Simulation summary

formula; case; theory; remark; result
Co(0001) (clean surface); "reaction CoCp2 → C10H9Co* + H* (by C-H scission; CoCp2 = bis(cyclopentadienyl)cobalt) at a full inhibitor layer of (dimethylamino)trimethylsilane (bound by SiMe3(NMe2) → SiC5H14N* + ½ H2; 2.0 per nm²), 1.47 nm² cell"; r2SCAN+rVV10; the inhibitors move aside, over an unknown barrier; "q_Bader of the reacting Co atom at the transition state 0.06 e; q_Bader of the reacting C atom at the transition state -0.20 e; q_Bader of the reacting H atom at the transition state -0.07 e"
wurtzite CoO(0001) with 5.7 bridging OH per nm² (a model of cobalt's native oxide); reaction HfCl4 → HfCl3* + Cl*, 1.40 nm² cell; r2SCAN+rVV10; -; "q_Bader of the reacting Co atom at the transition state 1.23 e; q_Bader of the reacting O atom at the transition state -1.28 e; q_Bader of the reacting Hf atom at the transition state 2.56 e; q_Bader of the reacting Cl atom at the transition state -0.70 e"